Simulation summary

r2SCAN, static, by perturbation theory predicts that beta-SeO₂ has a largest static d for like polarisations of 9.16 pm/V and a powder-averaged static d of 5.79 pm/V.
r2SCAN, static, by perturbation theory predicts that Cs3LuI6 (C2) has a largest static d for like polarisations of 0.76 pm/V and a powder-averaged static d of 0.53 pm/V.
r2SCAN, static, by perturbation theory predicts that ErBiCl₆ (C2) has a largest static d for like polarisations of 0.35 pm/V and a powder-averaged static d of 0.22 pm/V.
r2SCAN, static, by perturbation theory predicts that In7AlP8 (F-43m) has a largest static d for like polarisations of 63.27 pm/V and a powder-averaged static d of 46.31 pm/V.
r2SCAN, static, by perturbation theory gives HgZn₂Se₃ (Cc) a largest static d for like polarisations of 76.79 pm/V and a powder-averaged static d of 54.48 pm/V.
r2SCAN, static, by perturbation theory predicts that Zn₂SnSe₄ (I4̄2m) has a largest static d for like polarisations of 60.39 pm/V and a powder-averaged static d of 44.20 pm/V.